With r²SCAN, we obtain for Gd3InSi (space group Cmmm) a V/N of 27.0 Å³ per atom.

With r2SCAN+rVV10, we obtain for Rh3Te8 (space group R-3) a calculated density of 8.19 g cm⁻³, a formation energy with respect to competing phases of -19 meV per atom, a cohesion energy of 3.82 eV/atom and an electronic DOS g(E_F) of 0.30 per eV per atom.

In experiments on Rb2TeCl6 (Fm-3m), the formation enthalpy is -1237 kJ/mol (single crystal, 298 K). With GGA-PBE, we obtain for vacancy-ordered double perovskite Rb2TeCl6 (space group Fm-3m) a formation energy of -1.32 eV/atom.

In the lab, HgTe (F-43m) shows a density of 8.2 g/cm³ (300 K) and a cohesive energy of 1.65 eV per atom. Calculations on cinnabar mercuric telluride (space group #152) with r²SCAN yield a calculated density of 8.32 g cm⁻³, a formation energy with respect to competing phases of 34 meV per atom and a cohesion energy of 1.53 eV/atom.

With r2SCAN+rVV10, we obtain for Cs₃RbSrCl₆ (space group #167) a calculated bandgap of 5.67 eV.

With r²SCAN, we obtain for ZrReP (space group #62) a calculated density of 10.87 g cm⁻³, a formation energy with respect to competing phases of 134 meV per atom, a cohesion energy of 6.44 eV/atom and an electronic DOS g(E_F) of 0.43 per eV per atom.

With an optimally tuned hybrid (PBE-based), we obtain for La₂MgTiO₆ (lanthanum magnesium titanate) (space group #148) a tuned percentage of short-range HF exchange of 23.6 % and a Wannier spread Ω of the orbital used for tuning of 1.44 Å².

Calculations on Li5CSe2 (space group C2/m) with r²SCAN yield a V/N of 16.3 Å³ per atom.

With r²SCAN, we obtain for Ta4V2Ni3Si3 (space group Pm) a V/N of 13.6 Å³ per atom.

With r²SCAN, we obtain for Ni₂Ga (space group #62) (no spin) a V/N of 11.4 Å³ per atom.

With HSE, we obtain for Na2SiB3 (space group R-3m) a calculated direct gap E_g^dir of 1.74 eV.

Calculations on NaV2O4 (space group P21/m) with r²SCAN yield a calculated density of 3.79 g cm⁻³, a formation energy with respect to competing phases of 44 meV per atom and a cohesion energy of 5.63 eV/atom.

With r²SCAN, we obtain for RbPd₂Sb₂ (space group #139) (no spin) a formation energy of -0.48 eV/atom.

With r2SCAN+U, we obtain for CsNiO₂ (space group #227) a calculated density of 5.06 g cm⁻³ and a formation energy with respect to competing phases of 97 meV per atom.

Calculations on BaNi(CO₃)₂ (space group #148) with r²SCAN yield a maximum local moment m_max of 1.69 μB, a μ_0M of 0.00 T and an energy of the lowest non-ferromagnetic order relative to the ferromagnetic state of -4.7 meV per magnetic atom.

With r2SCAN+rVV10, we obtain for TlPbI3 (space group Cmcm) a formation energy of -0.73 eV/atom.